DFT results

Calculations on Cs2IBr (space group Fm-3m, cubic) (ε_biax = -1.6% in the (001) plane) with GGA-PBEsol yield a calculated direct gap Eg,dir of 4.139 eV.
Calculations on gamma-germanium(II) telluride (space group Pnma, orthorhombic) with DFT-LDA (remark: doubtful: the gap is so narrow that the bands may be crossed or inverted) yield a calculated direct gap Eg,dir of 0.121 eV.
Calculations on InGaAl2P4 (space group R3m, rhombohedral) (ε_biax = -3% in the (0001) plane) with vdW-DF2 yield a calculated direct gap Eg,dir of 1.572 eV.
With GLLB-SC, we obtain for MgCdZn2S4 (space group P3m1, trigonal) (+1.5% axial strain in the [0001] direction) a calculated direct gap Eg,dir of 3.091 eV.